Calculated properties

monoclinic zirconia [P2_1/c], (F_O–C_O) defect complex, charge 0, spin 1/2, on the O site with 4 Zr at a mean 2.21 Å and the O site with 3 Zr at a mean 2.09 Å, about C1 symmetry, nucleus: Zr with 5 O at 2.09 to 2.17 Å, 1 F at 2.22 Å and 1 C at 2.24 Å, 2.24 Å from the atom with the most spin / HSE06 (remark: this charge is never the stable one; the isotropic part lacks core polarization) / axial ⁹¹Zr hyperfine coupling b (A∥ = a + 2b): -12.7 MHz